DFT results

| Crystal | Symmetry | Case | Method | Remark | Result | experiment |
|---|---|---|---|---|---|---|
| Ti₃GaN₂ | P6₃/mmc | neutral Vac_Ga, Ga-rich chemical potentials | r2SCAN meta-GGA | - | formation energy 2.96 eV | - |
| ZrGe₂O₆ | Pbcn | - | HSE06 hybrid DFT | - | calculated band gap 4.87 eV | - |
| AgErTe₂ | P3m1 | - | HSE06 hybrid DFT | - | formation energy -1.09 eV/atom | - |
| InGd₂ | P6₃/mmc | - | r2SCAN meta-GGA | the magnetic order is undecided | magnetic moment 5.11 μB/atom | - |
| GaInCuAgTe₄ | I4̄ | - | HSE06 hybrid DFT | - | calculated band gap 1.09 eV | - |
| ScFe3Si2 | Pmmn | - | r2SCAN meta-GGA | - | bulk modulus 140 GPa | - |
| Cu₃PdLa₄ | Pmm2 | - | r2SCAN meta-GGA | - | volume 25.3 Å³/atom | - |
| GaMgAgTe₃(110) | C222₁ | - | HSE06, as a correction to r2SCAN+rVV10 | about 0.4 eV more on a face of like energy | ionisation energy by HSE06 5.30 eV; electron affinity by HSE06 at the most stable face 3.36 eV | - |
| ZnPdGd | P6̄2m | - | r2SCAN meta-GGA | - | density 9.18 g/cm³; energy above competing phases 11 meV/atom; cohesive energy 3.91 eV/atom; states at Fermi level 0.67 per eV per atom | - |
| InBiO₂ | P6₃/mmc | - | r2SCAN meta-GGA | - | formation energy -1.36 eV/atom | - |
| Cu₃Ni₇ | C2/m | - | GGA-PBEsol | - | largest atomic moment 0.49 μB; magnetisation 0.35 T; size of the spin polarisation at Fermi level 64 %; lead of parallel spins over the best other order 17 meV per magnetic atom | Cu0.3Ni0.7 (alloy): saturation magnetisation 0.17 T (150 K, 23.4 nm thick film, at 4.5 kOe, polarized neutron reflectometry) |
| Ti₂Mn₃Li₃O₁₀ | P1̄ | - | r2SCAN+U | - | density 3.95 g/cm³; energy above competing phases 55 meV/atom | - |
| Hg3BeS4 | I-42m | - | r2SCAN meta-GGA | - | bulk modulus 67 GPa | - |
| Al₄ZnNi₂Hf | I4/mmm | - | r2SCAN meta-GGA | - | volume 14.2 Å³/atom | - |
| ZrLu₂O₅ | C2/c | - | HSE06 hybrid DFT | - | calculated least direct gap 5.96 eV | - |
| ZrNiH3 | Cmcm | - | r2SCAN meta-GGA | - | magnetic moment 0.00 μB/atom | - |